First-principles data

- beta-FeSe [P4/nmm]: r2SCAN+rVV10 electron density of states mass 5.8 m_e, effective density of conduction states at 300 K 3.5e+20 per cm³, distance to the next conduction band of its spin 0.02 eV, hole mass 1.9 m_e, hole density of states mass 3.5 m_e, effective density of valence states at 300 K 1.7e+20 per cm³
- ScPd<sub>2</sub>Cu<sub>2</sub> [C2/m]: r²SCAN computed band gap 0.00 eV
- SrIrAl [Pbcm]: r²SCAN reflectance (450 nm) 52 %, reflectance (550 nm) 53 %, reflectance (633 nm) 50 %, reflectance (650 nm) 49 %
- Mg<sub>3</sub>Pd<sub>4</sub>Si [I4/mmm]: r²SCAN (remark: metallic, and in good metals electrons carry most of the heat) bulk over shear modulus 3.58, longitudinal sound speed 4.74 km/s, transverse sound speed 2.14 km/s, mean sound speed 2.41 km/s, Debye temperature 291 K, minimum lattice thermal conductivity 0.82 W/(m K)
- C<sub>18</sub>H<sub>32</sub>N<sub>4</sub>O<sub>4</sub> [P-1]: r2SCAN+rVV10 mean electron effective mass 13.00 electron masses
- BaAg2Se2 [I4/mmm]: r2SCAN+rVV10 computed band gap 1.19 eV
- TaIr<sub>2</sub> [C2/m]: r²SCAN mean Bader basin volume (Ta) 11.8 Å³, mean Bader basin volume (Ir) 17.1 Å³
- Y<sub>2</sub>Zn<sub>2</sub>Ge<sub>3</sub> [Cmcm]: r²SCAN resistivity times mean free path along worst axis 62.0 ×10⁻¹⁶ Ω m²